CoPO3F·3H2O (P-1), (010) surface, ending in H over H and F by r2SCAN+U+rVV10 -> surface energy 0.27 J m⁻²